Calculated properties

formula & system & theory & remark & infrared intensity per cell for polarization perpendicular to the surface [km/mol] \\
\hline
α-cristobalite SiO2(101) with a single-silanol density of 4.9 nm⁻² & band of the antisymmetric Hf-Cl stretch of Cl bonded to Hf (one mode per cell) at the reacting site after the step Ge-O-H* + HfCl4 → Ge-O-HfCl3* + HCl (earlier: GeCl4 binds at O-H and loses Cl as HCl, then H2O replaces the grafted group's Cl with OH, releasing HCl (three times)), 1.6 nm² cell & PBEsol & not checked against measurements; the product may have lower forms; less sure, as it couples to atoms that were held & 0.2 \\